Computed values

CdHg3Ta18Ti2 in P4mm; r2SCAN; formation energy per atom: 0.03 eV atom⁻¹
C5TiW4 in R-3m; r2SCAN; formation energy per atom: -0.35 eV atom⁻¹
Ba2AsF in Pca21; HSE06+D3; formation energy per atom: -2.32 eV atom⁻¹
O30PdZn28 in Cm; HSE06; formation energy per atom: -1.45 eV atom⁻¹
C5Cr2Ta5 in I4/mmm, no spin; r2SCAN; formation energy per atom: -0.53 eV atom⁻¹
ordered In2Se2.5S0.5 in C2/m; r²SCAN+rVV10; formation energy per atom: -0.63 eV atom⁻¹
Ac5OsS4 in I4/m; r2SCAN; formation energy per atom: -1.81 eV atom⁻¹
Bi29In31O in P1; r²SCAN+rVV10; formation energy per atom: -0.05 eV atom⁻¹